DFT results

formula & system & theory & remark & IR intensity per cell with the field normal to the surface [km/mol] \\
\hline
a-SiO₂ surface at a coverage of 4.1 OH/nm² & band of the rock of CH3 bonded to N (mixed with the rock of CH3 bonded to C; the higher in wavenumber of 2 such; 2 modes per cell) at the reacting site before the step O-H* + (O)2Hf(NEtMe)2* → (O)3Hf(NEtMe)* + HNEtMe (earlier: Hf(NEtMe)4 binds at O-H and loses NEtMe as HNEtMe, then the grafted group loses NEtMe as HNEtMe to another O-H), 1.5 nm² supercell & rev-vdW-DF2 & not checked against measurements; one small patch, and a learned potential made the glass & 38 \\